{"compound": "Zr3S2SeTe3", "space_group": "R3", "method": "rVV10", "bulk modulus [GPa]": 32}
{"compound": "Hf2NbAg", "space_group": "P4/mmm", "method": "PET-MAD-S 1.6 (machine-learned potential)", "formation energy [eV per atom]": -0.01}